DFT results

| formula | case | theory | remark | avg. energy of the Ti d level in the CB (vs. VBM) [eV] | onset of the Ti d band within the conduction band, measured from the valence band top [eV] | energy above the valence band edge of the top of the Ti d level in the conduction band [eV] | fractional occupation of the Ti d level in the conduction band [%] | dopant (Ti) contribution to the Ti d level within the conduction band (CB) [%] |
|---|---|---|---|---|---|---|---|---|
| Si (Fd-3m) with Ti on 0.781% of the Si sites (3.9×10²⁰ cm⁻³) | periodic array of neutral dopants, at the undoped r2SCAN lattice, no spin-orbit coupling | DFT-r2SCAN | not checked against measurements | 1.24 | 0.73 | 1.91 | 0.0 | 51 |
| Si (Fd-3m) with Ti on 3.12% of the Si sites (1.5×10²¹ cm⁻³) | periodic array of neutral dopants, at the undoped r2SCAN lattice, no spin-orbit coupling | LAK on r2SCAN geometries | not checked against measurements | 1.73 | 1.01 | 2.59 | 0.0 | 63 |